First-principles data

DFT (LDA) predicts that CdMg2Sn2Te5 [R3m] (remark: doubtful: the gap is so narrow that the bands may be inverted) has a directional harmonic mean hole mass ⟨1/m_h*⟩⁻¹ of 0.721 m0.

N12 gives BiFr2H6Rb [Fm-3m] a directional harmonic mean hole mass ⟨1/m_h*⟩⁻¹ of 1.039 m0.

LAK predicts that Al2BeTe4 [I-4] has a directional harmonic mean hole mass ⟨1/m_h*⟩⁻¹ of 0.369 m0.

DFT (LDA) gives ordered Mg0.75Hg0.25S [P-43m] a directional harmonic mean hole mass ⟨1/m_h*⟩⁻¹ of 0.521 m0, a shear modulus (VRH average) of 16.62 GPa, a Young's modulus (Voigt–Reuss–Hill average) of 45.81 GPa, a C11 of 75.05 GPa and a C12 of 56.64 GPa.

HLE17 predicts that BaPbWO6 [P312] (remark: doubtful) has a directional harmonic mean hole mass ⟨1/m_h*⟩⁻¹ of 5.723 m0.

HLE17 predicts that Ba2Ca4HfO8 [I4/mmm] (remark: doubtful) has a directional harmonic mean hole mass ⟨1/m_h*⟩⁻¹ of 0.957 m0.

r2SCAN+D3(BJ) predicts that ordered YHf0.5Ti0.5NO2 [C2] has a directional harmonic mean hole mass ⟨1/m_h*⟩⁻¹ of 1.171 m0 and a highest Gamma-point phonon wavenumber of the calculated cell of 883.0 cm-1.

DFT (LDA) gives AsInLi2S4 [I-42m] a directional harmonic mean hole mass ⟨1/m_h*⟩⁻¹ of 0.280 m0.

DFT-r2SCAN predicts that ordered Cs0.5K0.5LiTe [P4mm] has a directional harmonic mean hole mass ⟨1/m_h*⟩⁻¹ of 0.813 m0.

DFT-r2SCAN gives ordered Cd0.25Hg0.25Zn0.5Se [P-42m] a directional harmonic mean hole mass ⟨1/m_h*⟩⁻¹ of 0.183 m0.

DFT-HSE06 predicts that FMgO4PSr [C2/c] (remark: doubtful) has a directional harmonic mean hole mass ⟨1/m_h*⟩⁻¹ of 2.647 m0.

DFT (LDA) gives Sc2Se2Te [R-3m] a directional harmonic mean hole mass ⟨1/m_h*⟩⁻¹ of 0.233 m0, a shear modulus (VRH average) of 19.61 GPa, a Young's modulus (Voigt–Reuss–Hill average) of 49.77 GPa, a C11 of 97.63 GPa and a C12 of 25.91 GPa.

rVV10 predicts that HfS4Se2Zr2 [P-3m1] has a directional harmonic mean hole mass ⟨1/m_h*⟩⁻¹ of 0.322 m0, a shear modulus (VRH average) of 23.92 GPa, a Young's modulus (Voigt–Reuss–Hill average) of 59.34 GPa, a C11 of 124.8 GPa and a C12 of 26.87 GPa.

DFT-r2SCAN predicts that O11SbScTi4 [Cm] has a directional harmonic mean hole mass ⟨1/m_h*⟩⁻¹ of 1.977 m0 and a highest Gamma-point phonon wavenumber of the calculated cell of 933.5 cm-1.

DFT (LDA) gives ScGe2NbO6 [Amm2] a directional harmonic mean hole mass ⟨1/m_h*⟩⁻¹ of 0.770 m0.

DFT-PBEsol gives B7N4P3 [I-4m2] (remark: doubtful) a directional harmonic mean hole mass ⟨1/m_h*⟩⁻¹ of 0.312 m0.

optB86b-vdW gives Al2BGaN4 [R3m] a directional harmonic mean hole mass ⟨1/m_h*⟩⁻¹ of 0.644 m0.

SCAN predicts that InAl3Sb4 [P-4m2] has a directional harmonic mean hole mass ⟨1/m_h*⟩⁻¹ of 0.155 m0.

MS0 predicts that As2BaO8Zr [P-3] (remark: doubtful) has a directional harmonic mean hole mass ⟨1/m_h*⟩⁻¹ of 2.210 m0.

vdW-DF-C09 gives AgInSTe [Cc] (remark: doubtful: the gap is so narrow that the bands may be inverted) a directional harmonic mean hole mass ⟨1/m_h*⟩⁻¹ of 0.123 m0.

DFT-r2SCAN gives In4P4PbSe [R3m] (remark: doubtful) a directional harmonic mean hole mass ⟨1/m_h*⟩⁻¹ of 0.290 m0.

mTASK gives ordered In0.5Al0.5Sb0.75As0.25 [P-4m2] a directional harmonic mean hole mass ⟨1/m_h*⟩⁻¹ of 0.179 m0.

DFT-PBEsol gives S2ScTl [R-3m] a directional harmonic mean hole mass ⟨1/m_h*⟩⁻¹ of 0.290 m0, a shear modulus (VRH average) of 33.30 GPa, a Young's modulus (Voigt–Reuss–Hill average) of 83.79 GPa, a C11 of 102.4 GPa and a C12 of 29.57 GPa.

DFT-r2SCAN gives Cd2CsGaSe4 [I-42m] (remark: doubtful) a directional harmonic mean hole mass ⟨1/m_h*⟩⁻¹ of 0.378 m0.